{"formula": "Tl2DyCuSe3", "sg": "R3m", "xc": "r2SCAN", "density [g/cm3]": 7.73, "decomposition energy ΔEd (compound minus competing phases) [meV per atom]": 7}
{"formula": "OsP4", "sg": "C2/m", "xc": "r2SCAN", "density [g/cm3]": 5.68, "decomposition energy ΔEd (compound minus competing phases) [meV per atom]": 486, "cohesive energy [eV per atom]": 4.31, "DOS at the Fermi level [per eV per atom]": 0.10, "experiment": "OsP4 (r (CdP4 type), P21/c): density 6.78 g/cm³ (298 K, X-ray density)"}
{"formula": "PdAsH", "sg": "Imma", "xc": "PBEsol", "density [g/cm3]": 7.94, "DOS at the Fermi level [per eV per atom]": 0.25}
{"formula": "RuP4", "sg": "C2/c", "xc": "r2SCAN", "density [g/cm3]": 4.70, "decomposition energy ΔEd (compound minus competing phases) [meV per atom]": 19, "cohesive energy [eV per atom]": 4.48, "experiment": "RuP4 (r (CdP4 type), P21/c): density 4.86 g/cm³ (298 K, X-ray density)"}
{"formula": "K5InB6O12", "sg": "C2", "xc": "r2SCAN", "density [g/cm3]": 2.70, "decomposition energy ΔEd (compound minus competing phases) [meV per atom]": 49, "cohesive energy [eV per atom]": 5.60}
{"formula": "1T-TiS2", "sg": "P-3m1", "xc": "optB86b-vdW", "density [g/cm3]": 3.29, "DOS at the Fermi level [per eV per atom]": 0.13, "experiment": "density 3.22 g/cm³ (approximate)"}
{"formula": "LiCo3O5", "sg": "Cm", "xc": "r2SCAN+U", "density [g/cm3]": 5.58, "decomposition energy ΔEd (compound minus competing phases) [meV per atom]": 109}
{"formula": "Ga2GeI2", "sg": "I-4m2", "xc": "r2SCAN+rVV10", "density [g/cm3]": 4.92, "cohesive energy [eV per atom]": 2.93}